Computed values

Calculations on Te substituting for I (next to 2 Cd) in CdZnI4 [P-4m2] (1 in 16) with r²SCAN+D3(BJ) yield a total spin moment per cell of 1 μB and a maximum atom-resolved spin moment of 0.527 μB. With r2SCAN meta-GGA, we obtain for Y3CuAl3Si2(10-10) [P-62m] (17.8 Å thick film) a mean density of states in a window of roughly ±0.2 eV centred on EF of 0.401 states/eV per atom. With HSE06 hybrid DFT, we obtain for HfTi2N2(100) [Immm] (7.7 Å thick film) a workfunction of 3.2 eV. Calculations on Na_i× in double perovskite Cs2NaSbCl6 (30-atom host supercell, chemical potentials taken from the elemental phases) with r²SCAN+D4 (remark: doubtful: it includes the strain energy of another functional's geometry) yield a formation energy of -0.2 eV. With DFT (PBEsol), we obtain for YRh2Sn(10-10) [P63/mmc] (7.7 Å thick film) a workfunction of 3.9 eV. With rSCAN, we obtain for Pb substituting for Zr in Zr3N2 [R-3c] (16.7% Pb) a mean density of states in a window of roughly ±0.4 eV centred on EF of 0.342 states/eV per atom. With vdW-DF2, we obtain for Ru substituting for Ir in MgTaIrZn [F-43m] (1 in 8) (remark: doubtful: it includes the strain energy of another functional's geometry) a substitution energy of 0.8 eV. With r2SCAN meta-GGA, we obtain for Hf2AlN MAX phase a lattice parameter a of 3.180 Å, a lattice parameter c of 14.28 Å, a ρ of 10.57 g cm⁻³, a mean NN distance of 2.412 Å and a closest atom–atom distance of 2.238 Å. Calculations on V_P× (site 2 of 2) in Ga5P3As2 [Imm2] (cell size N_atoms = 50) with DD-r²SCANH yield a computed electronic gap between occupied and empty levels of 0.626 eV, a total spin moment per cell of 1 μB and a maximum atom-resolved spin moment of 0.180 μB. Experimentally, GaP (F-43m) has an ionisation energy of 5.86 eV. Calculations on the (11-20) surface of wurtzite GaP [P63mc] (5.7 Å film) with r2SCAN meta-GGA yield an E_vac − E_VBM of 5.9 eV. With r2SCAN meta-GGA, we obtain for Zr12C6As2PSe3 [P-62m] a ρ of 6.690 g cm⁻³, a mean NN distance of 2.451 Å, a lattice parameter a of 6.027 Å, a lattice parameter c of 12.50 Å, an average distance from P to its 6 nearest neighbors of 2.705 Å and an average distance from As to its 6 nearest neighbors of 2.732 Å. Calculations on In_Pd× (next to 4 In and 8 Pd) in HfPd6In [P4/mmm] (32-atom host supercell, chemical potentials taken from the elemental phases) with DFT (PBEsol) yield a formation energy of -0.1 eV. With DFT (PBEsol), we obtain for H_i× in FeBiO4 [Cmmm] (cell size N_atoms = 24) a mean density of states in a window of roughly ±0.4 eV centred on EF of 0.429 states/eV per atom, a spin polarisation in the vicinity of the Fermi level of -38.49 %, a total spin moment per cell of 10.04 μB and a maximum atom-resolved spin moment of 2.154 μB. Calculations on Zn7S3Te3Se [Cm] with r2SCAN meta-GGA yield a ρ of 5.102 g cm⁻³, a mean NN distance of 2.422 Å, a lattice parameter a of 29.13 Å, a b lattice parameter of 4.066 Å, a lattice parameter c of 5.691 Å and an interaxial angle β in the conventional cell of 101.3 degrees. With WC, we obtain for Cr_V in ZnV2O4 [I41/amd] (on 1 of 8 sublattice sites) (remark: doubtful: it includes the strain energy of another functional's geometry) a substitution energy of 0.9 eV. Calculations on In_Mg× (next to 2 In and 10 Mg) in Mg7In [C2/m] (cell size N_atoms = 32) with DFT (PBEsol) yield a mean density of states in a window of roughly ±0.4 eV centred on EF of 0.413 states/eV per atom. Calculations on BaZnSn(11-20) [P63/mmc] (9.3 Å thick film) with DFT (PBEsol) yield a surface energy σ of 0.8 J m⁻². Calculations on Mg3TiRh4 [R-3m] with PET-OMAD-S (machine-learned potential) yield a bulk elastic modulus of 140 GPa. With B3PW91, we obtain for Sb_Bi in Ba4PBiO [I4mm] (on 1 of 5 sublattice sites) a computed largest eigenvalue gap in the neighborhood of the Fermi level of 1.626 eV and a computed electronic gap between occupied and empty levels of 1.626 eV. Calculations on WPd3(100) [I4/mmm] (7.7 Å thick film) with WC yield a workfunction of 4.9 eV. With HSE06 hybrid DFT, we obtain for Pd_Si (site 2 of 3) in breyite (calcium metasilicate) [P-1] (on 1 of 6 sublattice sites) (remark: doubtful: a label or description may not fit the structure that was computed) an average nearest-neighbor distance at the 4-coordinate dopant site of 1.971 Å. Calculations on V_Te× (site 1 of 2) in La8GeTe4S3 [R-3m] (cell size N_atoms = 32) with r2SCAN meta-GGA yield a mean density of states in a window of roughly ±0.4 eV centred on EF of 0.513 states/eV per atom. With HSE06 hybrid DFT, we obtain for Nb substituting for Ta (site 3 of 3) in Ta5Mo3 [C2/m] (1 in 15) a substitution energy of 0.1 eV. With PET-OMat-S (machine-learned potential), we obtain for CrB-type niobium monoboride(100) (8.2 Å thick film) a surface energy σ of 3.4 J m⁻².